First-principles data

ordered HfS₀.₅Se₁.₅ [Pmn2₁, #31] by mTASK => mh* (harmonic average over directions) 0.338 m0
Cs₂KMoBrCl₅ [I4mm, #107] by optPBE-vdW (remark: doubtful) => mh* (harmonic average over directions) 3.398 m0